Simulation summary

Q: What does r2SCAN+rVV10 give for tetragonal InY5Se4 (I4/m, No. 87)?
A: The plasma frequency along a is 3.40 eV, the plasma frequency along b is 3.40 eV, the plasma frequency along c is 4.05 eV and the highest plasma frequency of any direction is 4.05 eV.